Calculated properties

r2SCAN gives a neutral vacancy on the aluminum sublattice (site 3 of 3) in Al12 Sr1 (space group I4/mmm) (52-atom simulation cell) a DOS near E_F (about ±0.4 eV) of 0.393 states/eV per atom. HSE06 gives copper replacing platinum in Ba1 Pt1 Sr1 (space group F-43m) (site fraction 1/8) a calculated energy separation between the highest filled and lowest empty states of 0.000 eV. HSE06 gives Ir1 Sn2 (space group Fm-3m) a DOS near E_F (about ±0.4 eV) of 0.351 states/eV per atom. r2SCAN gives Cu2 S1 Se1 Te1 Zr1(001) (space group C2/m) (21.1 Å slab) an E_surf of 0.39 J/m². PET-OMat-S (machine-learned potential) predicts that a neutral vacancy on the gallium sublattice (site 1 of 3) in Fe6 Ga6 Hf1 (space group Immm) (26-atom supercell, referenced to the pure elements) has a formation energy E_f of 1.48 eV. PET-OMat-S (machine-learned potential) predicts that a neutral vacancy on the arsenic sublattice (next to 2 Ga and 2 In) in ordered In₀.₄Ga₀.₄Al₀.₂As (space group I-4m2) (30-atom supercell, referenced to the pure elements) has a formation energy E_f of 2.25 eV. TASK gives ordered LaNiSb₀.₅P₀.₅ (space group P-6m2) a DOS near E_F (about ±0.4 eV) of 0.437 states/eV per atom. HSE03 gives a (100) film of ScAgGa (about 9 Å thick ({11-20} on the underlying hexagonal axes)) a DOS near E_F (about ±0.2 eV) of 0.574 states/eV per atom. DD-r2SCANH predicts that a neutral Pt interstitial in Cs2PtH4 (space group P42/mnm) (28-atom cell) has a calculated widest band gap in the vicinity of the Fermi level of 4.335 eV and a calculated energy separation between the highest filled and lowest empty states of 4.335 eV. PBEsol predicts that Hg3 S1 Se2 (space group Cc) has a compression modulus of 54 GPa. PBEsol predicts that silver on a lattice site in α-Bi (site fraction 1/32) has a DOS near E_F (about ±0.4 eV) of 0.366 states/eV per atom. r2SCAN predicts that iodine replacing selenium in Cu2 Mg1 Se4 Sn1 (space group P-42m) (3.12% I doping) has a DOS near E_F (about ±0.4 eV) of 0.099 states/eV per atom. mBEEF predicts that sulfur replacing nitrogen in N1 Pd1 V3 (space group R-3m) (site fraction 1/7) has a DOS near E_F (about ±0.4 eV) of 0.943 states/eV per atom. LDA gives Y6Ga2Al (space group P-62m) (remark: doubtful: it includes the strain energy of another functional's geometry) a formation energy from the elements of -0.35 eV per atom. LAK gives In substituting for Pt in NbPt2 (space group Immm) (1 in 18) (remark: doubtful: it includes the strain energy of another functional's geometry) an energy of substitution of 0.86 eV. rev-vdW-DF2 gives lutetium replacing yttrium (next to 6 Zn) in Sn1 Y1 Zn1 (space group P6₃/mmc) (site fraction 1/12) (remark: doubtful: it includes the strain energy of another functional's geometry) an energy of substitution of 0.44 eV.